DFT results

m-phase HfO2(010) film between TiN(001) contacts with 7.5 added oxygen atoms per square nanometer, Hf atom (bonded to 7 O at 2.08 to 2.26 Å; 5.5 Å into the monoclinic HfO2(010) from the electrode's outer plane) in a stack by LAK ΔSCF on r²SCAN geometries (remark: atoms' shifts narrowly missed their lab check; one small model of the interface; the shift's zero is unsure by a few tenths of an eV; the frozen core made Hf's shifts 21% too large in test molecules) -> Hf 4f peak shift towards higher binding energy from the average position in monoclinic HfO2(010) at 3 to 5.5 Å from the metal surface 0.24 eV
monoclinic HfO2(010) between Pt(111) electrodes, Hf atom (bonded to 6 O at 2.04 to 2.36 Å and 1 Pt at 2.73 Å; 2.5 Å into the monoclinic HfO2(010) from the electrode's outer plane) in a stack by r²SCAN ΔSCF (remark: atoms' shifts narrowly missed their lab check; one small model of the interface; the shift's zero is unsure by a few tenths of an eV; the frozen core made Hf's shifts 21% too large in test molecules) -> Hf 4f peak shift towards higher binding energy from the average position in monoclinic HfO2(010) at 3 to 5.5 Å from the metal surface -0.35 eV
monoclinic InGaZnO4 (P2/m, #10), interstitial O next to a Hf-on-In substitution, Ga and Zn ordered in rows, charge +1, on the In site with 6 O at 2.17 to 2.23 Å and the O site with 1 Ga at 1.94 Å and 3 In at 2.21 to 2.23 Å, atom: Hf with 7 O at 2.07 to 2.35 Å, part of the defect by PBEsol ΔSCF on r²SCAN geometries (remark: such values missed their lab check, which had only other elements; the frozen core may make Hf's shifts 10 to 20% too large) -> Hf 4f core-level binding energy shift relative to substitutional Hf on the Ga site in charge state +1 0.18 eV
monoclinic HfO2(001)/amorphous SiO2 stack, Hf atom (bonded to 7 O at 2.05 to 2.27 Å; 2.6 Å from the defect's centre; 1.0 Å into the monoclinic HfO2 from the interface) at an O vacancy with added 2 H (charge +4; 0.9 Å into the amorphous SiO2 from the interface) in a stack by PBEsol ΔSCF on HSE06 geometries (remark: atoms' shifts narrowly missed their lab check; one small model of the interface; includes a wider rearrangement of the stack; atoms move off their sites; the passivant doesn't stay bonded at the defect; the defect has rebonded away from its first site; the frozen core made Hf's shifts 21% too large in test molecules) -> Hf 4f core-level shift relative to the same atom in the defect-free structure 0.90 eV, initial-state contribution to the Hf 4f core-level shift relative to the same atom without the defect 0.90 eV, final-state (screening) contribution to the Hf 4f binding energy shift relative to the same atom in the defect-free structure 0.00 eV
amorphous Hf0.5Zr0.5O2 film on amorphous SiO2, Hf atom (bonded to 5 O at 1.98 to 2.14 Å; 0.9 Å into the amorphous Hf0.5Zr0.5O2 from the interface) in a stack by r²SCAN ΔSCF on HSE06 geometries (remark: atoms' shifts narrowly missed their lab check; one small model of the interface; the frozen core made Hf's shifts 21% too large in test molecules) -> Hf 4f core-electron binding energy shift (ΔCEBE), with the a-Hf0.5Zr0.5O2 interior average set to zero 0.17 eV
amorphous HfO2 film on amorphous In3GaZn2O8, Hf atom (bonded to 8 O at 2.04 to 2.42 Å; 5.2 Å into the amorphous HfO2 from the interface) in a stack by r²SCAN ΔSCF on HSE06 geometries (remark: atoms' shifts narrowly missed their lab check; one small model of the interface; the frozen core made Hf's shifts 21% too large in test molecules) -> Hf 4f core-electron binding energy shift (ΔCEBE), with the a-HfO2 interior average set to zero -0.35 eV
amorphous HfO2 film on amorphous Al2O3, Hf atom (bonded to 6 O at 1.93 to 2.79 Å; 2.5 Å from the defect's centre; 1.1 Å into the amorphous HfO2 from the interface) at an O vacancy (charge +2; 1.0 Å into the amorphous Al2O3 from the interface) in a stack by r²SCAN ΔSCF on HSE06 geometries (remark: atoms' shifts narrowly missed their lab check; one small model of the interface; includes a wider rearrangement of the stack; the frozen core made Hf's shifts 21% too large in test molecules) -> Hf 4f core-level shift relative to the same atom in the defect-free structure 0.39 eV
monoclinic HfZrO4 (Pc, #7), missing Hf atom next to a F-on-O substitution, polar orthorhombic phase, Hf and Zr in alternate (001) planes, charge -3, on the O site with 2 Hf at 2.04 to 2.13 Å and 1 Zr at 2.17 Å, atom: Hf with 6 O at 2.03 to 2.22 Å and 1 F at 2.14 Å, 2.1 Å from the defect by PBEsol ΔSCF on r²SCAN geometries (remark: such values missed their lab check, which had only other elements; the frozen core may make Hf's shifts 10 to 20% too large) -> Hf 4f BE shift vs. pristine crystal -0.16 eV
HfO2 on Si(001), Hf atom (bonded to 5 O at 1.99 to 2.25 Å; 2.0 Å from the defect's centre; 2.7 Å into the amorphous HfO2 from the interface) at an O vacancy (charge 0; 4.2 Å into the amorphous HfO2 from the interface) in a stack by HSE06 ΔSCF (remark: atoms' shifts narrowly missed their lab check; one small model of the interface; the frozen core made Hf's shifts 21% too large in test molecules) -> Hf 4f core-level shift with respect to the mean binding energy in the interior of a-HfO2 without the defect -0.62 eV
HfO2/GaAs(110) interface, Hf atom (bonded to 6 O at 1.99 to 2.36 Å; 2.2 Å into the amorphous HfO2 from the interface) in a stack by r²SCAN ΔSCF on HSE06 geometries (remark: atoms' shifts narrowly missed their lab check; one small model of the interface; the frozen core made Hf's shifts 21% too large in test molecules) -> Hf 4f core-electron binding energy shift (ΔCEBE), with the a-HfO2 interior average set to zero 0.01 eV
monoclinic HfO2, Li-on-Hf substitution, charge -3, atom: Hf with 7 O at 1.97 to 2.33 Å, 3.0 Å from the defect by r²SCAN ΔSCF (remark: such values missed their lab check, which had only other elements; the frozen core may make Hf's shifts 10 to 20% too large) -> Hf 4f BE shift vs. pristine crystal -0.86 eV, initial-state contribution to the Hf 4f core-level shift relative to the perfect crystal -0.86 eV, core-hole screening component of the hafnium 4f XPS chemical shift vs. the defect-free crystal 0.00 eV
amorphous La2O3 film on amorphous HfO2, Hf atom (bonded to 8 O at 2.11 to 2.49 Å; 4.4 Å into the amorphous HfO2 from the interface) in a stack by r²SCAN ΔSCF on HSE06 geometries (remark: atoms' shifts narrowly missed their lab check; one small model of the interface; the frozen core made Hf's shifts 21% too large in test molecules) -> Hf 4f core-electron binding energy shift (ΔCEBE), with the a-HfO2 interior average set to zero 0.28 eV
a-HfO2-coated MoS2 monolayer, Hf atom (bonded to 6 O at 2.02 to 2.46 Å; 2.1 Å from the defect's centre; 2.0 Å into the amorphous HfO2 from the interface) at an O dangling bond (backed by one Hf) (charge -1; 2.0 Å into the amorphous HfO2 from the interface) in a stack by r²SCAN ΔSCF on HSE06+D3(BJ) geometries (remark: atoms' shifts narrowly missed their lab check; one small model of the interface; the frozen core made Hf's shifts 21% too large in test molecules) -> Hf 4f core-level shift relative to the same atom in the defect-free structure -0.19 eV
amorphous HfO2 film on amorphous InGaZnO4, Hf atom (bonded to 5 O at 1.96 to 2.12 Å; 2.9 Å from the defect's centre; 2.2 Å into the amorphous HfO2 from the interface) at an O vacancy with added H (charge +3; 0.2 Å into the amorphous InGaZnO4 from the interface) in a stack by HSE06 ΔSCF (remark: atoms' shifts narrowly missed their lab check; one small model of the interface; includes a wider rearrangement of the stack; atoms move off their sites; the passivant doesn't stay bonded at the defect; the frozen core made Hf's shifts 21% too large in test molecules) -> Hf 4f core-level shift with respect to the mean binding energy in the interior of a-HfO2 without the defect 0.21 eV
Ge(001)–HfO2 interface, Hf atom (bonded to 6 O at 2.01 to 2.34 Å; 5.9 Å into the amorphous HfO2 from the interface) in a stack by PBEsol ΔSCF on HSE06 geometries (remark: atoms' shifts narrowly missed their lab check; one small model of the interface; the frozen core made Hf's shifts 21% too large in test molecules) -> Hf 4f core-electron binding energy shift (ΔCEBE), with the a-HfO2 interior average set to zero 0.28 eV, initial-state Hf 4f core-level shift with respect to the average line position inside the a-HfO2 0.29 eV, final-state contribution to the Hf 4f core-level shift relative to the mean line inside the amorphous HfO2 -0.01 eV
orthorhombic Hf0.5Zr0.5O2 between TiN(111) electrodes with 5.6 more O per nm², Hf atom (bonded to 5 O at 2.09 to 2.20 Å and 1 B at 2.36 Å; bonded to the added B; 2.7 Å into the orthorhombic Hf0.5Zr0.5O2 from the electrode's outer plane that the polarization points towards) at interstitial B (1.6 Å into the orthorhombic Hf0.5Zr0.5O2 from the electrode's outer plane that the polarization points towards) in a stack by r²SCAN ΔSCF (remark: atoms' shifts narrowly missed their lab check; one small model of the interface; the oxide has a head-to-head domain wall; includes a wider rearrangement of the stack; atoms move off their sites; without the defect, a final state screened by an electron from the metal, up to 1 eV under the poorly screened one; a final state screened by an electron from the metal, up to 1 eV under the poorly screened one; the frozen core made Hf's shifts 21% too large in test molecules) -> Hf 4f core-level shift relative to the same atom in the defect-free structure -1.07 eV
amorphous HfO2 on amorphous InGa3Zn2O8, Hf atom (bonded to 6 O at 2.02 to 2.29 Å; 2.2 Å from the defect's centre; 5.0 Å into the amorphous HfO2 from the interface) at an O vacancy (charge +2; 5.8 Å into the amorphous HfO2 from the interface) in a stack by HSE06 ΔSCF (remark: atoms' shifts narrowly missed their lab check; one small model of the interface; the frozen core made Hf's shifts 21% too large in test molecules) -> Hf 4f core-level shift with respect to the mean binding energy in the interior of a-HfO2 without the defect 0.21 eV
amorphous layers of HfO2 and SiO2 between TiN(001) contacts with 1.7 × 10¹⁴ cm⁻² of additional oxygen, Hf atom (bonded to 5 O at 2.00 to 2.28 Å and 1 N at 2.12 Å; bonded to the added N; 2.9 Å into the amorphous HfO2 from the electrode's outer plane) at interstitial N (2.1 Å into the amorphous HfO2 from the electrode's outer plane) in a stack by PBEsol ΔSCF on r²SCAN geometries (remark: atoms' shifts narrowly missed their lab check; one small model of the interface; includes a wider rearrangement of the stack; without the defect, a final state screened by an electron from the metal, up to 1 eV under the poorly screened one; the frozen core made Hf's shifts 21% too large in test molecules) -> Hf 4f core-level shift relative to the same atom in the defect-free structure -0.20 eV, initial-state contribution to the Hf 4f core-level shift relative to the same atom without the defect -0.51 eV, final-state (screening) contribution to the Hf 4f binding energy shift relative to the same atom in the defect-free structure 0.31 eV
a-HfO2-coated WS2 monolayer, Hf atom (bonded to 6 O at 1.95 to 2.43 Å; 2.0 Å from the defect's centre; 2.2 Å into the amorphous HfO2 from the interface) at an O dangling bond (backed by two Hf) (charge -1; 1.2 Å into the amorphous HfO2 from the interface) in a stack by r²SCAN ΔSCF on HSE06+D3(BJ) geometries (remark: atoms' shifts narrowly missed their lab check; one small model of the interface; the frozen core made Hf's shifts 21% too large in test molecules) -> Hf 4f core-level shift relative to the same atom in the defect-free structure -0.56 eV
HfO2/GaN(0001) interface, Hf atom (bonded to 8 O at 2.09 to 2.74 Å; 3.0 Å into the amorphous HfO2 from the interface at the N face (000-1) of GaN) in a stack by HSE06 ΔSCF (remark: atoms' shifts narrowly missed their lab check; one small model of the interface; the frozen core made Hf's shifts 21% too large in test molecules) -> Hf 4f core-electron binding energy shift (ΔCEBE), with the a-HfO2 interior average set to zero 0.66 eV
HfO2/SiO2 (Al-doped) on Si(001), Hf atom (bonded to 6 O at 1.99 to 2.23 Å; 0.4 Å into the amorphous SiO2 from the SiO2/HfO2 interface nearest the channel's lower face) in a stack by r²SCAN ΔSCF on HSE06 geometries (remark: atoms' shifts narrowly missed their lab check; one small model of the interface; a final state kept from drawing electrons into an empty level; the frozen core made Hf's shifts 21% too large in test molecules; includes this model's interface dipole) -> Hf 4f core-electron binding energy shift (ΔCEBE), with the a-HfO2 interior average set to zero 0.13 eV
amorphous HfO2 between Ru(0001) electrodes, Hf atom (bonded to 5 O at 2.09 to 2.21 Å and 1 Ru at 2.69 Å; 2.5 Å into the amorphous HfO2 from the electrode's outer plane) in a stack by LAK ΔSCF on r²SCAN geometries (remark: atoms' shifts narrowly missed their lab check; one small model of the interface; the stack has a lower, rebuilt form; the shift's zero is unsure by a few tenths of an eV; the frozen core made Hf's shifts 21% too large in test molecules) -> ΔE_B(Hf 4f) relative to the a-HfO2 average taken 3–5.5 Å from the metal electrode -0.41 eV